First-principles data

| compound | symmetry | case | method | remark | result |
|---|---|---|---|---|---|
| GeSc2Se2Te2 | R-3m | at 4 GPa | LDA | - | density of states N(E) averaged over approximately E<sub>F</sub> ± 0.2 eV 0.872 states/eV per atom |
| NbWCN | Pmm2 | +4.5% shear strain between [010] and [001] | r2SCAN | - | density of states N(E) averaged over approximately E<sub>F</sub> ± 0.2 eV 0.101 states/eV per atom; ΔE vs. the undeformed cell 14.84 meV per atom; shear stress τ 9.664 GPa |
| WTiTe<sub>8</sub> | P422 | +2.4% (001) biaxial strain | PBEsol | - | ε<sub>zz</sub> (z normal to the (001) plane) -0.850 % |
| GeSiCSn | R3m | - | r2SCAN+rVV10 | - | enthalpy of formation 0.45 eV atom⁻¹ |
| Cd4SSeTe2 | Pm | - | PW91 | doubtful: the gap is so narrow that the bands may be inverted | electron effective mass m* 0.05 m0 |
| VLiK<sub>2</sub>S<sub>4</sub> | Fddd | +2% (001) biaxial strain | PBEsol | - | longest V bond length in the first coordination shell 2.150 Å; ε<sub>zz</sub> (z normal to the (001) plane) -1.296 % |
| NiPtV | Imm2 | -2% [100] uniaxial strain | SCAN | - | density of states N(E) averaged over approximately E<sub>F</sub> ± 0.2 eV 0.687 states/eV per atom; mean Fermi speed 4.150 10⁵ m/s |
| GeF<sub>2</sub> (germanium difluoride) | P2<sub>1</sub>2<sub>1</sub>2<sub>1</sub> | -3% (100) biaxial strain | LDA | - | m<sub>h</sub>* (harmonic average over directions) 2.516 m0; ΔE vs. the undeformed cell 3.287 meV per atom; mean in-plane stress σ<sub>∥</sub> (positive = tensile) -1.131 GPa |
| In3Ga5N8 | P3m1 | - | HSE06 | - | calculated minimum direct band gap 1.269 eV |
| PdCoFe<sub>2</sub> | R3m | - | RPBE | - | net magnetic moment μ 1.90 μ_B/atom |
| AlBiSc<sub>2</sub>O<sub>6</sub> | R3 | +2% [0001] uniaxial strain | PBEsol | - | lattice constant a 5.310 Å; lattice parameter c 14.60 Å; ρ<sub>calc</sub> 5.892 g/cm3; mean nearest-neighbour (NN) spacing 2.002 Å; d<sub>min</sub>(Al–first shell) 1.935 Å; longest Al bond length in the first coordination shell 1.981 Å |
| V<sub>2</sub>BiGdO<sub>8</sub> | I-4m2 | - | PBEsol+U | - | largest local magnetic moment (spin contribution) 6.851 μ_B |